Simulation summary

PBEsol run on Cd₆Se₅Te in P31m, no. 157, (101̄0) surface, film 13.1 angstroms in thickness finished: electron affinity (EA) = 4.39 eV
LDA run on intermetallic Pt₂CuGa in I4/mmm, no. 139, neutral Ga-on-Cu antisite (GaCu), supercell of 32 atoms finished: density of states within about 0.4 eV of the Fermi energy = 0.246 states/eV per atom